First-principles data

According to DFT-r2SCAN, tetragonal ZnNi2Si (P4/mmm, tetragonal) has a σ_abs/V for a small spherical nanoparticle in water at λ = 400–700 nm of 21 μm²/μm³ and a σ_abs/V for a small spherical nanoparticle in water at λ = 700–1350 nm of 6.4 μm²/μm³.
According to DFT-r2SCAN, tetragonal AlCr5V4 (P4/mmm, tetragonal) has a σ_abs/V for a small spherical nanoparticle in water at λ = 400–700 nm of 7.2 μm²/μm³ and a σ_abs/V for a small spherical nanoparticle in water at λ = 700–1350 nm of 6.2 μm²/μm³.
At the DFT-r2SCAN level, tetragonal Zn3CuPd12 (P4/mmm, tetragonal) shows a σ_abs/V for a small spherical nanoparticle in water at λ = 400–700 nm of 18 μm²/μm³ and a σ_abs/V for a small spherical nanoparticle in water at λ = 700–1350 nm of 4.1 μm²/μm³.
At the r²SCAN+rVV10 level, rhombohedral ZrSrAs2 (R3m, rhombohedral) shows a σ_abs/V for a small spherical nanoparticle in water at λ = 400–700 nm of 15 μm²/μm³ and a σ_abs/V for a small spherical nanoparticle in water at λ = 700–1350 nm of 5.3 μm²/μm³.
According to DFT-r2SCAN, tetragonal In3Au4Ba (P4/mmm, tetragonal) has a σ_abs/V for a small spherical nanoparticle in water at λ = 400–700 nm of 15 μm²/μm³ and a σ_abs/V for a small spherical nanoparticle in water at λ = 700–1350 nm of 3.2 μm²/μm³.
At the DFT-r2SCAN level, La3Zn4Sn4 (Immm) shows a σ_abs/V for a small spherical nanoparticle in water at λ = 400–700 nm of 12 μm²/μm³ and a σ_abs/V for a small spherical nanoparticle in water at λ = 700–1350 nm of 4.9 μm²/μm³.
At the DFT-r2SCAN level, monoclinic Sn2GaSr2 (C2/m, monoclinic) shows a σ_abs/V for a small spherical nanoparticle in water at λ = 400–700 nm of 12 μm²/μm³ and a σ_abs/V for a small spherical nanoparticle in water at λ = 700–1350 nm of 4.9 μm²/μm³.
According to DFT-r2SCAN, rhombohedral Al7Ag2Y2Ca (R-3m, rhombohedral) has a σ_abs/V for a small spherical nanoparticle in water at λ = 400–700 nm of 13 μm²/μm³ and a σ_abs/V for a small spherical nanoparticle in water at λ = 700–1350 nm of 4.5 μm²/μm³.
According to DFT-r2SCAN, monoclinic Sn4Cu3 (C2/m, monoclinic) has a σ_abs/V for a small spherical nanoparticle in water at λ = 400–700 nm of 10 μm²/μm³ and a σ_abs/V for a small spherical nanoparticle in water at λ = 700–1350 nm of 2.1 μm²/μm³.
According to DFT-r2SCAN, cubic InCu4Sc (F-43m, cubic) has a σ_abs/V for a small spherical nanoparticle in water at λ = 400–700 nm of 15 μm²/μm³ and a σ_abs/V for a small spherical nanoparticle in water at λ = 700–1350 nm of 1.7 μm²/μm³.
At the DFT-r2SCAN level, hexagonal Sn6Mn6Tb (P6/mmm, hexagonal) shows a σ_abs/V for a small spherical nanoparticle in water at λ = 400–700 nm of 18 μm²/μm³ and a σ_abs/V for a small spherical nanoparticle in water at λ = 700–1350 nm of 4.9 μm²/μm³.
According to DFT-r2SCAN, tetragonal Mo5B3 (I4/mcm, tetragonal) has a σ_abs/V for a small spherical nanoparticle in water at λ = 400–700 nm of 14 μm²/μm³ and a σ_abs/V for a small spherical nanoparticle in water at λ = 700–1350 nm of 3.5 μm²/μm³.
At the DFT-r2SCAN level, cubic Rh2VMg (Fm-3m, cubic) shows a σ_abs/V for a small spherical nanoparticle in water at λ = 400–700 nm of 11 μm²/μm³ and a σ_abs/V for a small spherical nanoparticle in water at λ = 700–1350 nm of 4.8 μm²/μm³.
According to DFT-r2SCAN, tetragonal GaIrMg2Sr (P4/mmm, tetragonal) has a σ_abs/V for a small spherical nanoparticle in water at λ = 400–700 nm of 12 μm²/μm³ and a σ_abs/V for a small spherical nanoparticle in water at λ = 700–1350 nm of 6.2 μm²/μm³.
According to DFT-r2SCAN, tetragonal ZnPt5Ni4 (P4/mmm, tetragonal) has a σ_abs/V for a small spherical nanoparticle in water at λ = 400–700 nm of 14 μm²/μm³ and a σ_abs/V for a small spherical nanoparticle in water at λ = 700–1350 nm of 3.6 μm²/μm³.
According to DFT-r2SCAN, monoclinic ZnZr2P (P2_1/m, monoclinic) has a σ_abs/V for a small spherical nanoparticle in water at λ = 400–700 nm of 14 μm²/μm³ and a σ_abs/V for a small spherical nanoparticle in water at λ = 700–1350 nm of 6.0 μm²/μm³.
At the DFT-r2SCAN level, tetragonal Zr2ScP2 (P4/mbm, tetragonal) shows a σ_abs/V for a small spherical nanoparticle in water at λ = 400–700 nm of 13 μm²/μm³ and a σ_abs/V for a small spherical nanoparticle in water at λ = 700–1350 nm of 4.9 μm²/μm³.
At the DFT-r2SCAN level, orthorhombic SnAg2Sr3 (Cmmm, orthorhombic) shows a σ_abs/V for a small spherical nanoparticle in water at λ = 400–700 nm of 31 μm²/μm³ and a σ_abs/V for a small spherical nanoparticle in water at λ = 700–1350 nm of 7.6 μm²/μm³.
At the DFT-r2SCAN level, TiPtGa2 (Cmcm) shows a σ_abs/V for a small spherical nanoparticle in water at λ = 400–700 nm of 12 μm²/μm³ and a σ_abs/V for a small spherical nanoparticle in water at λ = 700–1350 nm of 4.4 μm²/μm³.
At the DFT-r2SCAN level, tetragonal In5HfSc4 (P4/mmm, tetragonal) shows a σ_abs/V for a small spherical nanoparticle in water at λ = 400–700 nm of 14 μm²/μm³ and a σ_abs/V for a small spherical nanoparticle in water at λ = 700–1350 nm of 7.5 μm²/μm³.
At the r²SCAN+rVV10 level, trigonal Zr2Te2Se (P-3m1, trigonal) shows a σ_abs/V for a small spherical nanoparticle in water at λ = 400–700 nm of 13 μm²/μm³ and a σ_abs/V for a small spherical nanoparticle in water at λ = 700–1350 nm of 8.4 μm²/μm³.
At the DFT-r2SCAN level, Th2Zn17-type Fe17Pr2 (R-3m, rhombohedral) shows a σ_abs/V for a small spherical nanoparticle in water at λ = 400–700 nm of 14 μm²/μm³ and a σ_abs/V for a small spherical nanoparticle in water at λ = 700–1350 nm of 5.4 μm²/μm³.
According to DFT-r2SCAN, orthorhombic Zr3HfSi2 (Fmm2, orthorhombic) has a σ_abs/V for a small spherical nanoparticle in water at λ = 400–700 nm of 14 μm²/μm³ and a σ_abs/V for a small spherical nanoparticle in water at λ = 700–1350 nm of 4.9 μm²/μm³.
According to r²SCAN+rVV10, hexagonal Bi2Sn6Pd (P-62m, hexagonal) has a σ_abs/V for a small spherical nanoparticle in water at λ = 400–700 nm of 7.9 μm²/μm³ and a σ_abs/V for a small spherical nanoparticle in water at λ = 700–1350 nm of 2.1 μm²/μm³.
According to DFT-r2SCAN, Sc2MgNb (P4/mmm) has a σ_abs/V for a small spherical nanoparticle in water at λ = 400–700 nm of 18 μm²/μm³ and a σ_abs/V for a small spherical nanoparticle in water at λ = 700–1350 nm of 4.9 μm²/μm³.
According to DFT-r2SCAN, La2Mg6Si3 (P-62m) has a σ_abs/V for a small spherical nanoparticle in water at λ = 400–700 nm of 12 μm²/μm³ and a σ_abs/V for a small spherical nanoparticle in water at λ = 700–1350 nm of 3.1 μm²/μm³.
According to DFT-r2SCAN, tetragonal Nb7BaO9 (P4/mmm, tetragonal) has a σ_abs/V for a small spherical nanoparticle in water at λ = 400–700 nm of 19 μm²/μm³ and a σ_abs/V for a small spherical nanoparticle in water at λ = 700–1350 nm of 6.2 μm²/μm³.
According to DFT-r2SCAN, tetragonal AgFeHf2 (P4/mmm, tetragonal) has a σ_abs/V for a small spherical nanoparticle in water at λ = 400–700 nm of 17 μm²/μm³ and a σ_abs/V for a small spherical nanoparticle in water at λ = 700–1350 nm of 7.0 μm²/μm³.
At the DFT-r2SCAN level, Nb3In (Cmcm) shows a σ_abs/V for a small spherical nanoparticle in water at λ = 400–700 nm of 11 μm²/μm³ and a σ_abs/V for a small spherical nanoparticle in water at λ = 700–1350 nm of 3.7 μm²/μm³.
According to DFT-r2SCAN, monoclinic Al6AgPd5 (P2/m, monoclinic) has a σ_abs/V for a small spherical nanoparticle in water at λ = 400–700 nm of 29 μm²/μm³ and a σ_abs/V for a small spherical nanoparticle in water at λ = 700–1350 nm of 1.5 μm²/μm³.
At the DFT-r2SCAN level, antiperovskite Lu3AlC (Pm-3m) shows a σ_abs/V for a small spherical nanoparticle in water at λ = 400–700 nm of 8.7 μm²/μm³ and a σ_abs/V for a small spherical nanoparticle in water at λ = 700–1350 nm of 4.9 μm²/μm³.
At the DFT-r2SCAN level, monoclinic InNb2Ti2 (C2/m, monoclinic) shows a σ_abs/V for a small spherical nanoparticle in water at λ = 400–700 nm of 12 μm²/μm³ and a σ_abs/V for a small spherical nanoparticle in water at λ = 700–1350 nm of 3.8 μm²/μm³.